Computed values

Formula, Case, Theory, Average N–La bond length over 4 bonds to the defect N [angstrom]
A-type lanthana, "N_O, charge state -1, on a 4-coordinated O site, C_3v site symmetry", PBEsol at r2SCAN's lattice, 2.340